Computed values

Within DFT-PBEsol, Ti3W2Al11 [P4mm] (remark: doubtful: the average over energy may be far from the value at the Fermi level itself, and can even change the other way) is found to have an average DOS within approximately ±0.4 eV of the Fermi level of 0.413 states/eV per atom. NaAgSc2S4 [C2/m] (pressurized to 1 GPa) was studied in DFT-PBEsol, where its computed min. direct gap equals 1.397 eV.